Calculated properties

DD-PBE0 on HSE06 geometries predicts that the complex formed by In on the Hf site and F on the O site in monoclinic HfO2 (P2_1/c, #14) (defect charge -1, S = 1/2, O position (3 × Hf, d_avg = 2.08 Å), ~C1 point symmetry) (remark: this charge is never the stable one) has a total spin population on the F atoms of 0.06 electrons, a total spin population on the Hf atoms of 0.14 electrons, a total spin population on the In atoms of 0.41 electrons and a total spin population on the O atoms of 0.39 electrons.